Crystal	Symmetry	Case	Theory	Remark	IP [eV]
RbGaP	C2/m	(010) facet, 4.0 Å film	r2SCAN	-	2.2
cotunnite-type MnF2	-	(001) facet, 10.3 Å film	N12	not the ground state; doubtful: the cells may differ in a second way, such as a distortion that only some of them made, so their differences needn't come from the stated change	5.7
AgHgSI	P212121	(010) facet, 11.3 Å film	HSE06	-	6.5
ScAgP2Se6	P-31c	two-dimensional crystal, 2 layers	HISS	-	6.7
ordered WS1.5Se0.5	P21/m	two-dimensional crystal, 1 layer	rev-vdW-DF2	doubtful	5.9
AgHg2BSe4	I-4	(100) facet, 8.6 Å film	PBEsol	-	4.9
Ba2InO3Cl	P4/nmm	(100) facet, 6.3 Å film	vdW-DF	-	4.2
NbGaF6	Fm-3m	(001) facet, 13.4 Å film	HSE06	-	7.9
Y2VAsO8	I-4m2	(100) facet, 10.6 Å film	EV93	-	6.8
Sr2NF	-	(001)-cut slab, about 13 Å thick, with Cl for the outermost F	PBEsol	-	3.2
BaSrPBr	R3m	(11-20) facet, 4.5 Å film	MS0	-	3.3
Cu2CdSiS4	I-42m	(100) facet, 5.4 Å film	PBEsol	-	5.6